DFT results

Crystal & Case & Theory & Remark & Arrhenius Ea for molecular desorption at 250 °C [eV] & Base-10 logarithm of the Arrhenius A factor for non-dissociative desorption in s⁻¹ at 250 °C & log10 of the molecular desorption rate constant in s⁻¹ at 150 °C & log10 of the molecular desorption rate constant in s⁻¹ at 250 °C & log10 of the molecular desorption rate constant in s⁻¹ at 350 °C \\
\hline
amorphous SiO2 with 4.1 OH per nm² & trichloro(cyclopentadienyl)hafnium adsorbed on a full inhibitor layer of bis(dimethylamino)dimethylsilane (bound by SiMe2(NMe2)2 + H* → SiC4H12N* + C2H7N; 2.1 per nm²), less one molecule per cell,, 1.45 nm² cell & transition-state theory on r²SCAN+rVV10 & not checked against measurements; one patch of a glass that a learned potential made; the reference layer relaxed to a lower form; the slab has a lower form; with estimated vibrations & 0.60 & 17.8 & 10.6 & 12.0 & 12.9 \\